[rev-vdW-DF2] CH3CH2OH adsorbed on Ru(0001) already carrying 9.8 CO adsorbates per square nanometre, in-plane cell area 1.02 nm²: shortest bond from adsorbate O to surface Ru = 2.23 Å, longest C-H bond length within the adsorbate = 1.10 Å, C-C bond length within the adsorbate = 1.51 Å, C-O bond length within the adsorbate = 1.47 Å, O-H bond length within the adsorbate = 0.98 Å
[RPBE//r²SCAN+rVV10] amorphous SiO2 with an OH coverage of 4.1 nm⁻², etch step (*O)3SiF + HF(g) → (*O)2SiF2 + *OH (HF breaking the Si-O back bond), Si site with initial d(Si–F) = 1.58 Å and d(Si–O) = 1.60, 1.61, 1.63 Å, 1.45 nm² supercell (remark: not checked against measurements; one patch of a glass that a learned potential made; one site of one small amorphous model; the reference surface relaxed to a lower form; the surface is metastable, as it has a lower form): adsorption energy before reaction (negative if bound) = -0.17 eV
[RPBE//rev-vdW-DF2] reaction Mo(CH3NCH2)(N(CH3)2)* → Mo(N(CH3)2)* + CH3NCH2* on Si-terminated Mo3Si(110) precovered with 14.8 Si per nm², in-plane cell area 1.35 nm² (remark: the surface itself rearranges; the layer has a lower arrangement that the search missed; the saddle has no imaginary mode on a rigid slab): activation barrier from the adsorbed reactant = 0.41 eV, reverse activation barrier from the separately adsorbed products = 1.36 eV
[B2GP-PLYP-D3(BJ)//ωB97X-D3(BJ)] gas-phase dissociative electron attachment e⁻ + Nb(iPr)Cl4 → Nb(iPr)Cl3 + Cl⁻ (remark: not checked against measurements): thermochemical threshold energy at 0 K = -0.25 eV
[HSE06 ΔSCF on r²SCAN geometries] monoclinic HfO2 in P21/c, Sc on Hf's site next to Sn on Hf's site, charge -1, atom: Sc with 7 O at 2.06 to 2.33 Å, part of the defect (remark: such values missed their lab check, which had only other elements): core-level Sc 2p binding-energy shift (relative to Sc on Hf's site at charge -1) = 0.04 eV
[B3LYP-D4/C-PCM] fourth transition state in the aqueous cleavage of the Si-Si bond of SiHF-Si on an edge of a ten-atom cage cut from silicon and capped with H, as on a (100) face (a cluster model of silicon) by F⁻ with NH4⁺, 3 further explicit waters, etchant at 1 mol/L, its parts already together, associative path; at this point: H transfer: Si-Si distance (bond to the leaving group) = 4.365 Å, magnitude of the imaginary frequency = 900 cm-1
[HSE06] gallium nitride, substitutional Sr impurity at the Ga site, charge +1, spin 1, about Cs symmetry, nucleus: Ga with 4 N at 1.93 to 1.95 Å, 3.33 Å from the atom with the most spin, mean of 2 alike: quadrupole coupling eQVzz/h of ⁶⁹Ga = -4.35 MHz, field-gradient asymmetry η = 0.36, net spin on the atom (in its Voronoi cell) = -0.002 electrons, net s spin on the atom (in its PAW sphere) = -0.001 electrons, net p spin on the atom (in its PAW sphere) = -0.001 electrons
[ωB97M-V//ωB97X-D3(BJ)] abstraction IrH(CO)4(g) + NH2(g) → Ir(CO)4(g) + NH3(g): Eckart tunneling factor at the highest transition state (100 °C) = 1, Eckart tunneling factor at the highest transition state (200 °C) = 1, Eckart tunneling factor at the highest transition state (300 °C) = 1, Eckart tunneling factor at the highest transition state (400 °C) = 1
[ωB97M-V//r²SCAN+rVV10] clean InAs(110) surface, reaction Ga(C2H5)3(g) → Ga(C2H5)2* + C2H5* (dissociative adsorption; Ga(C2H5)2 goes to the As atom and C2H5 to the In atom) at two bonded surface atoms (bare In and bare As), A = 1.57 nm² per surface cell (remark: not checked against measurements): adsorption energy before reaction (negative if bound) = -1.36 eV, reaction energy (from the separated reactants to the product) = -1.48 eV
[rev-vdW-DF2//r²SCAN+rVV10] Cl-covered GaAs(110) at a coverage of 8.9 Cl atoms/nm², starting from the clean surface, removal of one surface atom as AsCl3(g), surface area of 1.35 nm² per cell (remark: not checked against measurements; a rebuilt layer, which a real surface needn't reach; an upper bound): removal energy (at the easiest site found, with any ligands taken from the surface) = 2.54 eV
[collision-limit rate theory on r²SCAN-D4//ωB97X-D3(BJ)] gas-phase ligand exchange between AlH2F and BH3 to form AlH3 and BH2F (remark: not checked against measurements; no saddle was found, and the real rate may be far lower; the pair may be trapped as a complex): log10 of an upper bound on the rate constant in cm³ molecule⁻¹ s⁻¹ (100 °C, high-pressure limit) = -14.7, log10 of an upper bound on the rate constant in cm³ molecule⁻¹ s⁻¹ (200 °C, high-pressure limit) = -13.5, log10 of an upper bound on the rate constant in cm³ molecule⁻¹ s⁻¹ (300 °C, high-pressure limit) = -12.7, log10 of an upper bound on the rate constant in cm³ molecule⁻¹ s⁻¹ (400 °C, high-pressure limit) = -12.2
[LAK on r²SCAN geometries] amorphous In-Ga-Zn oxide (In:Ga:Zn = 2:1:3), O atom (bonded to 3 In and 1 Zn at 2.12 to 2.25 Å), defect-free, quenched sample 6 (remark: such values missed their lab check; a learned potential made the glass): quadrupole coupling C_Q of ¹⁷O = -2.14 MHz